Computed values

Task: estimate the GGA-PBEsol result for Al3 Cu2 in P-3m1, no. 164.
Answer: density of states within about 0.2 eV of the Fermi level 0.281 states/eV per atom

Q: What does WC give for a (101)-oriented film of Pd1 Pt1 (about 11 Å thick ({111} on the underlying cubic axes))?
A: The density of states within about 0.2 eV of the Fermi level is 1.972 states/eV per atom.

Q: What does GGA-PBEsol give for L10 AuCu?
A: The density of states within about 0.2 eV of the Fermi level is 0.309 states/eV per atom and the mean Fermi velocity is 10.88 10⁵ m/s.

Q: What does AM05 give for ordered TaAs0.5P0.5 in P-6m2, no. 187?
A: The density of states within about 0.2 eV of the Fermi level is 0.157 states/eV per atom and the mean Fermi velocity is 3.299 10⁵ m/s.

Task: estimate the LDA result for Al1 Ta1(010) in Cmmm, no. 65 (14.8 Å film).
Answer: density of states within about 0.2 eV of the Fermi level 0.526 states/eV per atom

Task: estimate the GGA-PBE result for FeB-type titanium monosilicide(100) in Pnma, no. 62 (9.8 Å film).
Answer: density of states within about 0.2 eV of the Fermi level 0.573 states/eV per atom

Q: What does r²SCAN give for bcc gold(111) (17.8 Å film)?
A: The density of states within about 0.2 eV of the Fermi level is 0.275 states/eV per atom.

Q: What does GGA-PBE give for Mn1 Sb2 Ti1 in P-3m1, no. 164?
A: The density of states within about 0.2 eV of the Fermi level is 0.740 states/eV per atom, the mean Fermi velocity is 3.387 10⁵ m/s, the spin polarisation near the Fermi level is 12.25 % and the largest spin moment on one atom is 3.317 μB.